[r2SCAN meta-GGA] monoclinic ZrO2 in P2_1/c, No. 14, Ir_Zr, charge -3: Bader charge of one Zr atom 3.8 Å from the defect center = 2.65 e, Bader charge of one Zr atom 4.3 Å from the defect center = 2.60 e